Within MACE-MPA-0 (machine-learned potential), Ga3 In1 Sb4 (R3m) is found to have a G_Hill of 22.83 GPa, a VRH-averaged elastic modulus E of 58.82 GPa, a C11 of 82.50 GPa, a C12 of 30.15 GPa, a C13 of 25.20 GPa and a C33 of 90.75 GPa.
B6 N5 P1 (P-6m2) was studied in GFN1-xTB (tight binding), where its C44 equals 2.23 GPa and its Hill-averaged Poisson ratio equals 0.301.
Within EAM (force field), Al1 Cu1 Pt2 (P4/mmm) (+2.4% uniaxial deformation along [001]) (remark: doubtful: it relaxed to a cell whose proportions differ from the given one's by over 8%) is found to have an energy relative to the unstrained structure of 3.008 meV per atom and an axial stress under uniaxial loading (tensile positive) of 2.944 GPa.
Co6 Cu1 Rh1 Ta4 (Cm) was studied in DFT-PBE, where its average DOS within approximately ±0.4 eV of the Fermi level equals 1.275 states/eV per atom, its spin polarization near the Fermi level equals -8.14 % and its largest atomic spin magnetic moment equals 0.895 μB.
Within DFT (r2SCAN), Cd5ZnS5Se (P3m1) (at 0.5 GPa) is found to have an a-axis lattice constant of 4.110 angstrom, a c lattice constant of 20.30 angstrom, a density ρ of 4.845 g/cm3 and an avg. NN distance rNN of 2.509 angstrom.
Co1 Ni2 Ru1 Si8 (Cmmm) ((001)-plane biaxial strain: +0.75%) was studied in DFT-PBE, where its calculated electronic band gap equals 0.0 eV.
Within RPBE, TaIr2Ag (Fm-3m) is found to have a cell volume per atom of 16 Å^3/atom.
Within DFT-PBEsol, Ba1 O4 Rh1 Sr1 (I4mm) ((001)-plane biaxial strain: -1.2%) (remark: doubtful) is found to have an average DOS within approximately ±0.2 eV of the Fermi level of 0.502 states/eV per atom, a spin polarization near the Fermi level of -26.38 % and a largest atomic spin magnetic moment of 0.517 μB.
Ga8 Gd1 Li1 Na2 (P6/mmm) was studied in PBE+U, where its cell volume per atom equals 21 Å^3/atom.
Within LAK, Al1 As2 In6 P5 (I4mm) is found to have an average DOS within approximately ±0.4 eV of the Fermi level of 0.352 states/eV per atom.
Within GW (G0W0@PBE), cubic SrF2 (Fm-3m) (-2.25% biaxial strain in the (001) plane, other dimensions held) is found to have a calculated min. direct gap of 10.57 eV.
Ge3 N4 (I-43d) was studied in DFT (LDA), where its total energy with respect to the P63/m structure equals 39.79 meV per atom.
rocksalt TbSe (Fm-3m) was studied in hybrid DFT (HSE06), where its calculated electronic band gap equals 0.0 eV.
Al1 In1 N2 (P3m1) was studied in rSCAN, where its cell volume per atom equals 13 Å^3/atom.
Within DFT-PBEsol, Hf2CS MAX phase is found to have a cell volume per atom of 15 Å^3/atom.
B1 Ga1 O2 S1 (Ima2) (shear strain of +2.4% between the [010] and [001] directions) was studied in DFT-PBEsol, where its avg. NN distance rNN equals 1.668 angstrom, its shortest B–neighbor distance in the first coordination shell equals 1.366 angstrom and its longest B bond length in the first coordination shell equals 1.414 angstrom.
Cr1 O9 W2 (P4/mmm) was studied in MS2, where its magnetization M equals 0.0 μB/atom.
Al1 B3 N4 (Imm2) was studied in rev-vdW-DF2, where its cell volume per atom equals 10 Å^3/atom.
O8 Sc1 Ta2 Y1 (P2) was studied in HSE03, where its calculated min. direct gap equals 5.539 eV.
Within DFT-PBE, Hf1 N6 Nb5 (C2/m) (+0.75% uniaxial deformation along [100]) is found to have a cell volume per atom of 11 Å^3/atom.
Within PET-OMat-S (machine-learned potential), O6 Pb2 Sc1 V1 (P4/mmm) is found to have a G_Hill of 51.29 GPa, a VRH-averaged elastic modulus E of 137.5 GPa, a C11 of 248.5 GPa, a C12 of 88.43 GPa, a C13 of 88.97 GPa and a C33 of 264.2 GPa.
ScInN2 (Imma) was studied in DFT (r2SCAN), where its electron effective mass equals 0.16 m_0.
quartz-type GaPO4 was studied in DFT-PBEsol (remark: doubtful: it includes the strain energy of another functional's geometry), where its E_f equals -2.1 eV/atom. Experimentally, it has a formation enthalpy of -1413 kJ/mol (trigonal).
Within DFT (LDA), Br1 P1 Ru1 (P-6m2) (external pressure of 0.5 GPa) is found to have a calculated electronic band gap of 0.0 eV.
hexagonal WO3 (P6/mmm) (external pressure of 8 GPa) was studied in hybrid DFT (HSE06), where its calculated min. direct gap equals 2.564 eV. Measurements on WO3 (P21/c) at ambient pressure find a smallest direct gap of 3.5 eV (direct optical gap, photoelectrochemical).
Al1 Ga1 In2 Sb4 (Pm) was studied in DFT-PBE, where its Sb-site bond distance averaged over the first neighbor shell equals 2.772 angstrom.
A freestanding sheet of Pb2 Se1 Te1 was studied in r2SCAN+rVV10, where its CBM depth below vacuum equals 3.3 eV.
Ge3 N8 Zr3 (R3) ((0001)-plane biaxial strain: +1%) was studied in GLLB-SC, where its electron effective mass equals 0.79 m_0.
Within DFT-PBE, Cu1 Li1 S1 (P63/mmc) ((0001)-plane biaxial strain: +1%) is found to have a lattice strain Δd/d0 of the (0001) planes of -0.905 %.
Within PET-MAD-S 1.6 (machine-learned potential), Al1 Ga1 P2 (P3m1) (in the GaAlAs2 lattice) is found to have a C44 of 38.13 GPa, a Hill-averaged Poisson ratio of 0.160, a polycrystalline longitudinal elastic wave velocity vl of 6.183 km/s, a transverse elastic wave velocity in the polycrystal of 3.934 km/s and an elastic-constant Debye temperature TD of 453.5 K.
Within DFT-PBEsol, a freestanding sheet of Nb1 S1 Te3 W1 is found to have an electron work function of 5.0 eV.
As3 Ga5 Sb2 (Imm2) was studied in SevenNet-0 (machine-learned potential), where its cell volume per atom equals 26 Å^3/atom.